Simulation summary

Crystal  Symmetry  Case  Theory  Remark  ρ(295 K) of a square wire, w = h = 5 nm [μΩ cm]  ρ(295 K) of a square wire, w = h = 10 nm [μΩ cm]  ρ(295 K) of a square wire, w = h = 20 nm [μΩ cm]
Ta-Ir compound TaIr  No. 51  (001) top surface, current in that plane and perpendicular to [010], single crystal with fully diffuse surfaces  PBEsol + a Boltzmann size-effect model  not checked against measurements; its bulk resistivity comes from a calculation that missed its lab check; the lattice has imaginary phonons at 295 K in one or more functionals  65.6  55.2  50.0